Computed values

crystal & symmetry & functional & result \\
\hline
Fe1 Rb1 S1 Se1 & No. 12 & r²SCAN+rVV10 & minimum Fe–S interatomic distance 2.23 Å; minimum Fe–Se interatomic distance 2.35 Å; minimum Rb–S interatomic distance 3.34 Å \\
Bi1 Fe1 O6 Pb1 Ti1 & No. 44 & r²SCAN+U & minimum Ti–O interatomic distance 1.74 Å; minimum Fe–O interatomic distance 1.83 Å; minimum Bi–O interatomic distance 2.27 Å; minimum Pb–O interatomic distance 2.51 Å \\
ordered Mg$_{0.75}$Cd$_{0.25}$Te & No. 215 & r²SCAN+rVV10 & minimum Mg–Te interatomic distance 2.79 Å; minimum Cd–Te interatomic distance 2.83 Å \\
Hf4 N2 Rh1 & No. 63 & DFT (r2SCAN) & minimum Hf–N interatomic distance 2.23 Å; minimum Hf–Rh interatomic distance 2.60 Å \\
dhcp Sm & No. 194 & DFT (r2SCAN) & d$_{NN}$(Sm–Sm) 3.61 Å \\
Au1 Si2 Y2 & No. 127 & DFT (r2SCAN) & d$_{NN}$(Si–Si) 2.39 Å; minimum Au–Si interatomic distance 2.72 Å; minimum Y–Si interatomic distance 2.91 Å \\
Fe4 Ni1 Pd2 Pt2 & No. 12 & DFT (r2SCAN) & minimum Ni–Pd interatomic distance 2.58 Å; minimum Fe–Pd interatomic distance 2.60 Å; minimum Fe–Pt interatomic distance 2.62 Å \\
Ag3 Bi2 K2 Rb1 & No. 166 & r²SCAN+rVV10 & minimum Ag–Bi interatomic distance 2.80 Å; minimum K–Bi interatomic distance 3.57 Å; minimum Rb–Bi interatomic distance 3.94 Å \\
In1 Mn1 Ni6 & No. 123 & DFT (r2SCAN) & minimum Mn–Ni interatomic distance 2.50 Å; d$_{NN}$(Ni–Ni) 2.50 Å; minimum Ni–In interatomic distance 2.57 Å \\
C3 Cr4 Ge3 Ta2 & No. 15 & DFT (r2SCAN) & minimum Cr–C interatomic distance 2.04 Å; minimum Ta–C interatomic distance 2.14 Å; minimum Cr–Ge interatomic distance 2.58 Å \\
Ca1 Eu1 Pb2 & No. 123 & DFT (r2SCAN) & minimum Ca–Pb interatomic distance 3.45 Å; minimum Eu–Pb interatomic distance 3.45 Å \\
YPd2Cu & I4/mmm & DFT (r2SCAN) & minimum Pd–Cu interatomic distance 2.85 Å; minimum Y–Pd interatomic distance 2.85 Å \\
Sc7Sn & Fm-3m & DFT (r2SCAN) & d$_{NN}$(Sc–Sc) 3.24 Å; minimum Sc–Sn interatomic distance 3.24 Å \\
Pd2 Pt2 Rh1 & No. 166 & DFT (r2SCAN) & minimum Rh–Pt interatomic distance 2.74 Å; d$_{NN}$(Pd–Pd) 2.75 Å \\
Al2 Te4 Zn1 & No. 227 & r²SCAN+rVV10 & minimum Zn–Te interatomic distance 2.65 Å; minimum Al–Te interatomic distance 2.79 Å \\
Cl5 Fe1 Li1 Na1 & No. 15 & r²SCAN+U+rVV10 & minimum Fe–Cl interatomic distance 2.21 Å; minimum Li–Cl interatomic distance 2.32 Å; minimum Na–Cl interatomic distance 2.65 Å \\